Task: estimate the LAK on r2SCAN geometries result for the 21 Ga atoms in amorphous In-Ga-Zn-O (In:Ga:Zn = 1:3:6) (quenched sample no. 6, free of defects) (remark: such values missed their lab check; a learned potential made the glass).
Answer: mean size of the quadrupole coupling C_Q of ⁷¹Ga (over all) 18.5 MHz and mean size of the quadrupole coupling C_Q of ⁷¹Ga (over the 19 bonded to 4 O) 18.8 MHz

Q: What does r2SCAN with semicore states give for the 24 Ga atoms in amorphous In-Ga-Zn-O (In:Ga:Zn = 3:2:1) (quenched sample no. 3, free of defects) (remark: such values missed their lab check; a learned potential made the glass)?
A: The mean size of the quadrupole coupling C_Q of ⁷¹Ga (over all) is 18.0 MHz, the mean size of the quadrupole coupling C_Q of ⁷¹Ga (over the 14 bonded to 4 O) is 18.6 MHz and the mean size of the quadrupole coupling C_Q of ⁷¹Ga (over the 10 bonded to 5 O) is 17.0 MHz.